Formula & Case & Theory & Remark & Pair binding energy for ($\mathrm{Ca_{Hf}}$–$\mathrm{Sc_{Hf}}$)$^{-}$ from $\mathrm{Ca_{Hf}}^{0}$ + $\mathrm{Sc_{Hf}}^{-}$ (energy cost of separating the pair) [eV] \\
\hline
baddeleyite-type HfO$_{2}$ & Ca-for-Hf substitution next to a Sc-for-Hf substitution ($\mathrm{Ca_{Hf}}$–$\mathrm{Sc_{Hf}}$) & PBE0 & the host may rearrange around Ca_Hf–Sc_Hf(-1); the host may rearrange around Ca_Hf(0) & 0.47 \\